Formula & Symmetry & Case & Theory & Remark & Result \\
\hline
amorphous In-Zn oxide (In:Zn = 1:3) & - & O atom (bonded to 2 In and 2 Zn; 2.83 Å from the defect) at an O vacancy (charge 0; the missing O was bonded to 1 In and 3 Zn; nearest metals Zn at 1.7 Å, In at 1.9 Å, Zn at 2.1 Å, Zn at 2.4 Å and Zn at 3.2 Å) & LAK on r²SCAN geometries & such values missed their lab check; a learned potential made the glass; it may ionize in a larger cell & C_Q(¹⁷O) -1.64 MHz \\
lone molybdenum adatom on suspended monolayer 1H-MoSe$_2$ with one oxygen dopant replacing an Se atom of the upper face & - & as adsorbed, incident from above, supercell with 81 atoms in the sheet & r²SCAN+rVV10 & - & highest occupied level relative to vacuum on the atom side -4.58 eV; E$_{LUMO}$ vs. vacuum level on the side with the atom -4.00 eV \\
gaseous HfCl4(AsH3) & - & name: (arsine)tetrachlorohafnium & B2GP-PLYP-D3(BJ)//ωB97X-D3(BJ) & not checked against measurements & VIE 10.36 eV; ionization energy (adiabatic) 9.56 eV; vertical electron affinity 0.49 eV; electron affinity (adiabatic) 0.99 eV; anion VDE 1.74 eV \\
C-type Y$_2$O$_3$ & - & Al replacing Y paired with Si replacing Y, charge -1, C1 symmetry, local vibrational mode: the 2nd highest of 5 found about its light atoms & HSE06 at r²SCAN's lattice & its lab check passed, but had no case like this; the structure may be metastable in r2SCAN & harmonic vibrational frequency 680 cm^-1 \\
methylated a-SiO$_2$ representing SiOCH, with surface densities of 2.8 nm⁻² for Si-CH$_3$ and 1.4 nm⁻² for OH & - & tris(acetylacetonato)iridium adsorbed on a full inhibitor layer of (dimethylamino)trimethylsilane (bound by SiMe3(NMe2) + H* → SiC3H9* + C2H7N; 0.7 per nm²), lateral cell area: 1.45 nm² & rev-vdW-DF2//r²SCAN+rVV10 & not checked against measurements; crowded by its periodic images; one patch of a glass that a learned potential made; the slab may have a lower form & E$_{ads}$ of the molecule (negative = bound) -0.89 eV \\
gas-phase ion-pair formation e⁻ + MoCpH(CO) → MoCp(CO)⁺ + H⁻ + e⁻ & - & - & r²SCAN-D4//ωB97X-D3(BJ) & not checked against measurements & minimum energy thermochemically required for the reaction at 0 K 8.45 eV \\
zinc-blende InP & F-43m & O on P's site, charge 0, spin 1/2, about Td symmetry, nucleus: P with 4 In at 2.56 Å, 7.23 Å from the atom with the most spin, mean of 12 alike, the lower in isotropic coupling's size of 2 such & PBEsol on HSE06 geometries & - & N↑ − N↓ in the atom's Voronoi cell 0.001 electrons \\
N_O in amorphous In-Ga-Zn-O (In:Ga:Zn = 4:2:3) & - & fourfold O site in the pristine host with Zn at 1.94 Å and In at 2.12, 2.24 and 2.28 Å, E$_F$ = E$_C$, ½N$_2$ and ½O$_2$ as references & HSE06 & a learned potential made the glass; not checked against measurements, and a related check on crystals missed; a single hole may be bound too weakly; one site in one model & ΔE$_f$ (charge 0) 4.82 eV \\